Calculated properties

Calculations on HfZrAg2 in P4mm, tetragonal with DFT-LDA yield a density of electronic states g(E) within roughly 0.2 eV on either side of the Fermi level of 0.513 states/eV per atom and an average Fermi velocity of 5.091 10⁵ m/s.
Calculations on In2N in P63mc with DFT (PBEsol) yield a density of electronic states g(E) within roughly 0.2 eV on either side of the Fermi level of 0.233 states/eV per atom.
With AM05, we obtain for InCu in Pmma, orthorhombic a density of electronic states g(E) within roughly 0.2 eV on either side of the Fermi level of 0.270 states/eV per atom and an average Fermi velocity of 9.858 10⁵ m/s.
Calculations on ZrWC in P-62m, hexagonal with r2SCAN meta-GGA yield a density of electronic states g(E) within roughly 0.2 eV on either side of the Fermi level of 0.711 states/eV per atom.
With HSE06 hybrid DFT, we obtain for Cu2Sn3 in P-3m1, trigonal a density of electronic states g(E) within roughly 0.2 eV on either side of the Fermi level of 0.364 states/eV per atom.
Calculations on CoCuPt8 in Cmmm, orthorhombic with r2SCAN meta-GGA yield a density of electronic states g(E) within roughly 0.2 eV on either side of the Fermi level of 1.159 states/eV per atom, a spin polarization around the Fermi energy of -20.11 % and a largest local spin magnetic moment μ_spin of 2.290 Bohr magnetons.
With DFT-LDA, we obtain for Zr3N2 in R-3m, rhombohedral a density of electronic states g(E) within roughly 0.2 eV on either side of the Fermi level of 0.523 states/eV per atom.
With LDA (VWN), we obtain for Ta2NbWC2 in P3m1, trigonal a density of electronic states g(E) within roughly 0.2 eV on either side of the Fermi level of 0.329 states/eV per atom.
With r2SCAN meta-GGA, we obtain for LaZn2Al2 in P4/mmm, tetragonal (in the unit cell of SrZn2Al2) a density of electronic states g(E) within roughly 0.2 eV on either side of the Fermi level of 0.268 states/eV per atom, a free-carrier plasma energy averaged over all directions of 4.372 eV, an ab-plane unscreened plasma frequency of 4.639 eV, a c-axis unscreened plasma energy of 3.781 eV, a direction-averaged ρλ of 20.16 10⁻¹⁶ Ω m² and a basal-plane ρλ of 17.96 10⁻¹⁶ Ω m².
Calculations on AgB in R-3m, rhombohedral with vdW-DF-cx yield a density of electronic states g(E) within roughly 0.2 eV on either side of the Fermi level of 0.264 states/eV per atom.
With HISS+SOC, we obtain for Ti3TaIn2 in P4/mmm, tetragonal (under 10 GPa) a density of electronic states g(E) within roughly 0.2 eV on either side of the Fermi level of 0.337 states/eV per atom.
With v2-sregTM, we obtain for TaMo8 in I4/mmm, tetragonal (applied [001]–[100] shear of +1.5%) a density of electronic states g(E) within roughly 0.2 eV on either side of the Fermi level of 0.516 states/eV per atom.
With rSCAN, we obtain for CdY2Ag in P4/mmm, tetragonal (+2.4% biaxial strain parallel to (001)) a density of electronic states g(E) within roughly 0.2 eV on either side of the Fermi level of 0.723 states/eV per atom and an average Fermi velocity of 4.083 10⁵ m/s.
Calculations on V5Pd in Cmmm, orthorhombic with HSE06 hybrid DFT yield a density of electronic states g(E) within roughly 0.2 eV on either side of the Fermi level of 0.635 states/eV per atom.
Calculations on La2BiSb2 in Immm, orthorhombic with HSE06 hybrid DFT yield a density of electronic states g(E) within roughly 0.2 eV on either side of the Fermi level of 0.446 states/eV per atom.
Calculations on ThCr2Si2-type LaPd2As2 (in the unit cell of CaPd2As2) with DFT (PBEsol) yield a density of electronic states g(E) within roughly 0.2 eV on either side of the Fermi level of 0.312 states/eV per atom.
With r2SCAN+SOC, we obtain for FeMn in Pm-3m, cubic (remark: doubtful) a density of electronic states g(E) within roughly 0.2 eV on either side of the Fermi level of 1.668 states/eV per atom, a largest local spin magnetic moment μ_spin of 2.702 Bohr magnetons and a largest absolute orbital contribution to an atom's magnetic moment of 0.036 Bohr magnetons.
With r2SCAN meta-GGA, we obtain for Ga2Al2N3As in P3m1, trigonal (under 5 GPa) a density of electronic states g(E) within roughly 0.2 eV on either side of the Fermi level of 0.131 states/eV per atom.
With DFT (PBEsol), we obtain for MgPtPdSn in F-43m, cubic a density of electronic states g(E) within roughly 0.2 eV on either side of the Fermi level of 0.361 states/eV per atom, an average Fermi velocity of 9.261 10⁵ m/s, a VRH shear modulus G of 33.77 GPa, an E_Hill of 93.83 GPa, a c11 of 155.3 GPa and a c12 of 134.5 GPa.
With HSE06 hybrid DFT, we obtain for TaRh2 in P63/mmc, hexagonal a density of electronic states g(E) within roughly 0.2 eV on either side of the Fermi level of 0.656 states/eV per atom.
With r2SCAN meta-GGA, we obtain for Ti3Mg2 in R-3m, rhombohedral (under biaxial strain of -2.4% in the (0001) plane, other dimensions fixed) a density of electronic states g(E) within roughly 0.2 eV on either side of the Fermi level of 0.973 states/eV per atom, a spin polarization around the Fermi energy of -4.47 %, a largest local spin magnetic moment μ_spin of 1.002 Bohr magnetons, an E_strained − E_unstrained of 13.14 meV/atom and an average in-plane normal stress (+ tensile, − compressive) of -4.955 GPa.
Calculations on Ta4GeSn3 in Cmmm, orthorhombic with MGGAC yield a density of electronic states g(E) within roughly 0.2 eV on either side of the Fermi level of 0.514 states/eV per atom.
With rVV10, we obtain for PbCd2SeTe2 in P3m1, trigonal a density of electronic states g(E) within roughly 0.2 eV on either side of the Fermi level of 0.166 states/eV per atom.
Calculations on TaTiRu3 in Cmcm, orthorhombic with MS-PBEl yield a density of electronic states g(E) within roughly 0.2 eV on either side of the Fermi level of 0.416 states/eV per atom.
With HSE06 hybrid DFT, we obtain for HgNi in Pm-3m a density of electronic states g(E) within roughly 0.2 eV on either side of the Fermi level of 0.396 states/eV per atom and an average Fermi velocity of 8.804 10⁵ m/s.
Calculations on Nb2PtPd in I4/mmm, tetragonal with WC yield a density of electronic states g(E) within roughly 0.2 eV on either side of the Fermi level of 0.715 states/eV per atom and an average Fermi velocity of 5.399 10⁵ m/s.
With rVV10, we obtain for 1T-vanadium disulfide (applied [11-20]–[0001] shear of +3.38%) a density of electronic states g(E) within roughly 0.2 eV on either side of the Fermi level of 0.572 states/eV per atom, an average Fermi velocity of 3.070 10⁵ m/s, a spin polarization around the Fermi energy of 3.64 %, a largest local spin magnetic moment μ_spin of 0.565 Bohr magnetons, an E_strained − E_unstrained of 0.944 meV/atom and a shear stress τ of 0.506 GPa.
Calculations on Sc3C2 in P-3m1, trigonal (under 15 GPa) with DFT-LDA yield a density of electronic states g(E) within roughly 0.2 eV on either side of the Fermi level of 0.353 states/eV per atom.
Calculations on La2InFeO6 in R-3 (on the lattice of La2GaFeO6) with optB88-vdW+SOC yield a density of electronic states g(E) within roughly 0.2 eV on either side of the Fermi level of 0.613 states/eV per atom, a largest local spin magnetic moment μ_spin of 0.899 Bohr magnetons and a largest absolute orbital contribution to an atom's magnetic moment of 0.192 Bohr magnetons.
Calculations on TiSnS2Se2 in Pm (at 4 GPa) with r2SCAN meta-GGA yield a density of electronic states g(E) within roughly 0.2 eV on either side of the Fermi level of 0.196 states/eV per atom.
Calculations on Ti2AgCuAl2 in P-6m2 with HSEsol+SOC yield a density of electronic states g(E) within roughly 0.2 eV on either side of the Fermi level of 0.632 states/eV per atom.
With DFT-LDA, we obtain for CsCl-type LiHg in Pm-3m, cubic a density of electronic states g(E) within roughly 0.2 eV on either side of the Fermi level of 0.287 states/eV per atom and an average Fermi velocity of 12.20 10⁵ m/s.